At the DFT (r2SCAN) level, the (110) surface of Mg2GeO4 (magnesium orthogermanate) [Pbam] (8.9 Å film) shows an ionization energy of 5.19 eV. According to DFT-PBEsol, the Sr2Ca2Bi2S(100) surface [I4/mmm] (5.2 Å film) has a surface energy of 0.48 J/m². According to vdW-DF3-opt2, Pt(Ag) (site 4 of 5) in Ag5Al7 [Pm] (1 in 10) (remark: doubtful: it includes the strain energy of another functional's geometry) has a substitution energy of -1.87 eV. According to MACE-MPA-0 (machine-learned potential), LaY4Bi4Sb [Immm] has a formation energy of -0.98 eV per atom. At the hybrid DFT (HSE06) level, TiV3Mo4Pd4 [I4mm] shows a formation energy of -0.28 eV per atom. At the DFT (r2SCAN) level, a sheet of P2WO8 shows an ionization energy of 10.07 eV. At the optB86b-vdW level, the TaZn3(0001) surface [P6_3/mmc] (6.7 Å film) shows a work function of 4.49 eV. According to DFT (r2SCAN), As(Sb)[0] (4-fold site) in Sr2Cu4AsSb3 [P-4m2] (30-atom cell, from the pure elements) has a formation energy of -0.28 eV. According to LAK, rocksalt indium(III) arsenide has a density of states within about 0.4 eV of the Fermi level of 0.510 states/eV per atom. At the DFT-PBEsol level, Ti4IrAu [P4/mmm] shows an elastic constant C33 of 187.1 GPa, an elastic constant C44 of 107.2 GPa, a Poisson's ratio (Hill average) of 0.310, a longitudinal speed of sound in a polycrystal of 5.106 km/s, a transverse speed of sound in a polycrystal of 2.681 km/s and an elastic Debye temperature of 355.9 K. According to BEEF-vdW, V(P)[0] (site 4 of 4) in GaAl5P4As2 [P3m1] (36-atom cell) (remark: doubtful) has a net spin moment of the cell of 1 μB. At the rev-vdW-DF2 level, HfZrTiTeSe5 [Cm] shows a volume of 24.9 Å³ per atom.